Simulation summary

Calculations on Sc4PbCBi (I4mm) with anisotropic Eliashberg theory in r2SCAN yield a superconducting temperature by anisotropic Eliashberg theory in r2SCAN of 0.0 K.
Calculations on B2 TiOs (Pm-3m) with anisotropic Eliashberg theory in r2SCAN yield a superconducting temperature by anisotropic Eliashberg theory in r2SCAN of 0.0 K. As measured, it has a superconducting temperature of 0.46 K (B2).
With anisotropic Eliashberg theory in r2SCAN, we obtain for Ti2ZnAl (P4/mmm) a superconducting temperature by anisotropic Eliashberg theory in r2SCAN of 0.7 K.
Calculations on PtZnGe (R-3m) with anisotropic Eliashberg theory in r2SCAN yield a superconducting temperature by anisotropic Eliashberg theory in r2SCAN of 0.8 K.
Calculations on ThBiSb (I4/mmm) with anisotropic Eliashberg theory in r2SCAN yield a superconducting temperature by anisotropic Eliashberg theory in r2SCAN of 0.0 K.
Calculations on Pd2AgH2 (P3m1) with anisotropic Eliashberg theory in r2SCAN yield a superconducting temperature by anisotropic Eliashberg theory in r2SCAN of 0.6 K.
With anisotropic Eliashberg theory in r2SCAN, we obtain for Li2PdP (F-43m) a superconducting temperature by anisotropic Eliashberg theory in r2SCAN of 6.4 K.
Calculations on BaPdSi3 (I4mm) with anisotropic Eliashberg theory in r2SCAN yield a superconducting temperature by anisotropic Eliashberg theory in r2SCAN of 3.7 K.
With anisotropic Eliashberg theory in r2SCAN, we obtain for LiSr2RhH6 (Fm-3m) a superconducting temperature by anisotropic Eliashberg theory in r2SCAN of 2.1 K.
Calculations on L12 MgAl3 with anisotropic Eliashberg theory in r2SCAN yield a superconducting temperature by anisotropic Eliashberg theory in r2SCAN of 0.4 K.
With anisotropic Eliashberg theory in r2SCAN, we obtain for LiOs2Be7Si2 (P3m1) a superconducting temperature by anisotropic Eliashberg theory in r2SCAN of 4.2 K.
Calculations on BaPtAs (P-6m2) with anisotropic Eliashberg theory in r2SCAN yield a superconducting temperature by anisotropic Eliashberg theory in r2SCAN of 4.6 K.
With anisotropic Eliashberg theory in r2SCAN, we obtain for NaCuH3 (I4/mmm) a superconducting temperature by anisotropic Eliashberg theory in r2SCAN of 5.0 K.
Calculations on Ru2BeSi (Fm-3m) with anisotropic Eliashberg theory in r2SCAN yield a superconducting temperature by anisotropic Eliashberg theory in r2SCAN of 1.2 K.
With anisotropic Eliashberg theory in r2SCAN, we obtain for SnP3 (R-3m) a superconducting temperature by anisotropic Eliashberg theory in r2SCAN of 0.2 K.
Calculations on Mg3B4 (Immm) with anisotropic Eliashberg theory in r2SCAN yield a superconducting temperature by anisotropic Eliashberg theory in r2SCAN of 0.1 K.
With anisotropic Eliashberg theory in r2SCAN, we obtain for InSb2O6 (P-31m) a superconducting temperature by anisotropic Eliashberg theory in r2SCAN of 25.4 K.
Calculations on BaRhH8 (Fm-3m) with anisotropic Eliashberg theory in r2SCAN yield a superconducting temperature by anisotropic Eliashberg theory in r2SCAN of 52.8 K.
Calculations on Li5CuSi2 (P-4m2) with anisotropic Eliashberg theory in r2SCAN yield a superconducting temperature by anisotropic Eliashberg theory in r2SCAN of 0.2 K.
With anisotropic Eliashberg theory in r2SCAN, we obtain for L21 YAu2In a superconducting temperature by anisotropic Eliashberg theory in r2SCAN of 1.7 K.
With anisotropic Eliashberg theory in r2SCAN, we obtain for Li2PdH2 (I4/mmm) a superconducting temperature by anisotropic Eliashberg theory in r2SCAN of 0.0 K.
Calculations on CoBe2Si (I4/mmm) with anisotropic Eliashberg theory in r2SCAN yield a superconducting temperature by anisotropic Eliashberg theory in r2SCAN of 10.7 K.
With anisotropic Eliashberg theory in r2SCAN, we obtain for Y3Sc6Tl2PbC3 (C2/m) a superconducting temperature by anisotropic Eliashberg theory in r2SCAN of 0.0 K.
With anisotropic Eliashberg theory in r2SCAN, we obtain for LiAu2Sn (Pmmn) a superconducting temperature by anisotropic Eliashberg theory in r2SCAN of 0.7 K.